Simulation summary

crystal, case, functional, remark, "ΔE_vac (ref. O2, 0 K, uncorrected) [eV]"
"TiN/o-Hf0.5Zr0.5O2/TiN stack in short circuit ((001)-oriented Pca2_1 film, Ti-terminated (111) electrodes)", "8 cation planes thick, ordered alloy, rock-salt TiN strained to fit the film, abrupt single-domain model, polarization counted from cubic fluorite, polarized from bottom to top, with one O vacancy between cation planes 3 and 4 from the bottom, on a site that is threefold in the bulk, one per 79 Å², neutral cell", LDA on r²SCAN+rVV10 geometries, not checked against measurements; the film became distorted at an interface, 6.82